Simulation summary

Q: What does HSE06 give for V_Al near the SiO2/Al0.25Ga0.75N interface on the polar faces of Al0.25Ga0.75N (0.6 Å into the Al0.25Ga0.75N from interface 1, the metal face, (0001), of Al0.25Ga0.75N against SiO2, at a site bonded to 3 N + 1 O) (remark: one site in one model; a metastable level; a broken-symmetry spin state; this method missed its lab check)?
A: The Franck–Condon (vertical) charge transition level, 0 → -1, above the Al0.25Ga0.75N valence band edge is 1.98 eV, the reorganization energy in the final charge state, q = 0 → -1 is 0.71 eV, the Franck–Condon (vertical) charge transition level, -1 → 0, above the Al0.25Ga0.75N valence band edge is 0.50 eV, the reorganization energy in the final charge state, q = -1 → 0 is 0.78 eV and the ΔQ (0/-1) is 2.6 amu^½ Å.

Q: What does HSE06 give for the N_O defect near the Al2O3-on-Al0.25Ga0.75N(0001) interface (0.7 Å inside the amorphous Al2O3 from interface 1, where it meets the Ga face (0001) of Al0.25Ga0.75N, site with bonds to 2 Al and 1 Ga) (remark: one site in one model; the glass itself may hold the carrier; a lower electronic state wasn't relaxed; this method missed its lab check; includes rebonding)?
A: The Franck–Condon (vertical) charge transition level, +3 → +2, above the Al0.25Ga0.75N valence band edge is 1.66 eV, the reorganization energy in the final charge state, q = +3 → +2 is 1.37 eV and the ΔQ (+3/+2) is 5.9 amu^½ Å.

Task: estimate the HSE06 result for a Ga vacancy near the interface of Si3N4 on the polar faces of Al0.25Ga0.75N (0.7 Å into the Al0.25Ga0.75N from interface 1, the metal face, (0001), of Al0.25Ga0.75N against Si3N4, at a site bonded to 4 N) (remark: one site in one model; this method missed its lab check).
Answer: Franck–Condon (vertical) charge transition level, -1 → -2, above the Al0.25Ga0.75N valence band edge 3.04 eV, reorganization energy in the final charge state, q = -1 → -2 0.76 eV, Franck–Condon (vertical) charge transition level, -2 → -1, above the Al0.25Ga0.75N valence band edge 1.59 eV, reorganization energy in the final charge state, q = -2 → -1 0.69 eV and ΔQ (-1/-2) 2.0 amu^½ Å